Simulation summary

At the r²SCAN+SOC level, trigonal LuCs3Sb2O6 (space group P-3m1, no. 164) shows a SOC-induced valence-band spin splitting of 0.00 meV, a k-linear spin-splitting coefficient of the valence band of 0.00 eV Å, a SOC-induced conduction-band spin splitting of 0.00 meV and a CB spin-splitting coefficient α of 0.00 eV Å.

At the r²SCAN+SOC level, tetragonal Mg2NaCsP2 (space group P4mm, no. 99) shows a SOC-induced valence-band spin splitting of 0.00 meV, a SOC-induced conduction-band spin splitting of 0.00 meV and a CB spin-splitting coefficient α of 0.08 eV Å.

According to r²SCAN+SOC, orthorhombic Y2BaSe4 (space group Cmcm, no. 63) has a SOC-induced valence-band spin splitting of 0.00 meV, a k-linear spin-splitting coefficient of the valence band of 0.00 eV Å, a SOC-induced conduction-band spin splitting of 0.00 meV and a CB spin-splitting coefficient α of 0.00 eV Å.

At the r²SCAN+SOC level, monoclinic BaLi3P2 (space group C2/m, no. 12) shows a SOC-induced valence-band spin splitting of 0.00 meV, a k-linear spin-splitting coefficient of the valence band of 0.00 eV Å, a SOC-induced conduction-band spin splitting of 0.00 meV and a CB spin-splitting coefficient α of 0.00 eV Å.

At the r²SCAN+SOC level, monoclinic Zn2GeBr6 (space group C2/c, no. 15) shows a SOC-induced valence-band spin splitting of 0.00 meV, a k-linear spin-splitting coefficient of the valence band of 0.00 eV Å, a SOC-induced conduction-band spin splitting of 0.00 meV and a CB spin-splitting coefficient α of 0.00 eV Å.

At the r²SCAN+SOC level, triclinic C16H13NO5 (space group P-1, no. 2) shows a SOC-induced valence-band spin splitting of 0.00 meV, a k-linear spin-splitting coefficient of the valence band of 0.00 eV Å, a SOC-induced conduction-band spin splitting of 0.00 meV and a CB spin-splitting coefficient α of 0.00 eV Å.

At the r²SCAN+SOC level, tetragonal PbCsI2Cl (space group P4/mmm, no. 123) shows a SOC-induced valence-band spin splitting of 0.00 meV, a k-linear spin-splitting coefficient of the valence band of 0.00 eV Å, a SOC-induced conduction-band spin splitting of 0.00 meV and a CB spin-splitting coefficient α of 0.00 eV Å.

According to r²SCAN+SOC, orthorhombic CuYBaTe2Se (space group Cmcm, no. 63) has a SOC-induced valence-band spin splitting of 0.00 meV, a k-linear spin-splitting coefficient of the valence band of 0.00 eV Å, a SOC-induced conduction-band spin splitting of 0.00 meV and a CB spin-splitting coefficient α of 0.00 eV Å.